Calculations on Rh7Y in Fm-3m, No. 225 with HSE06 yield an electronic density of states near the Fermi level (within about 0.4 eV) of 0.624 states/eV per atom.

With PBEsol, we obtain for ullmannite-type IrSbSe a calculated energy gap of 1.1 eV.

With r2SCAN, we obtain for a (001)-oriented CoMg4 surface in C2/c, No. 15 (15.6 Å thick film) (remark: doubtful) a workfunction of 3.3 eV.

Calculations on a (11-20)-oriented ScAcTeO6 surface in P312, No. 149 (10.7 Å thick film) with EV93 yield an ionisation energy of 6.1 eV.

With LDA, we obtain for In substituting for Ga in Ti4NiGaN2 in P-6m2 (1 in 4) an electronic density of states near the Fermi level (within about 0.4 eV) of 0.652 states/eV per atom.

With HSE06, we obtain for a (10-10)-oriented AlGa2Sb3 surface in P6_3mc, No. 186 (11.2 Å thick film) an electron affinity χ of 3.9 eV.

Calculations on a (10-10)-oriented RhNaRb2Cl6 surface in P-3m1, No. 164 (12.0 Å thick film) with r2SCAN yield a γ_surf of 0.1 J/m2.

With optPBE-vdW, we obtain for a slab model of the (100) surface of InZnZr2 (~11 Å slab cut parallel to {110} of the tetragonal parent structure, with Sn occupying the outermost In sites) an electronic density of states near the Fermi level (within about 0.2 eV) of 0.894 states/eV per atom.

With PBEsol, we obtain for PdMoWV in I4mm, No. 107 a V/N of 15 Å³ per atom.

With r2SCAN, we obtain for NbHfVC3 in P3m1, No. 156 a formation energy of -0.8 eV/atom.

Calculations on Si_Ga in Ga3La in P6_3/mmc, No. 194 (1-in-18 replacement) with AM05 (remark: doubtful: it includes the strain energy of another functional's geometry) yield a substitutional energy of 0.1 eV.

Calculations on ZrHf2SeTe5 in P3m1, No. 156 with vdW-DF3-opt1 yield an electronic density of states near the Fermi level (within about 0.4 eV) of 0.283 states/eV per atom.

With SOGGA, we obtain for a (010)-oriented Ga2Rh4La3 surface in C2/m, No. 12 (8.4 Å thick film) (remark: doubtful: it includes the strain energy of another functional's geometry) a γ_surf of 1.4 J/m2.

With r2SCAN, we obtain for a (010)-oriented FeTiSi surface in Pnma, No. 62 (7.7 Å thick film) a magnetic moment per atom of 0.2 μB per atom.

With PBEsol, we obtain for Zn2HgSeTe2 in Pm, No. 6 a bulk modulus of 50 GPa.

With LDA, we obtain for a two-dimensional (2D) nanosheet of SnZrS2Se2 (in-plane strain εxx = εyy = -0.5%) (remark: doubtful) a workfunction of 6.2 eV.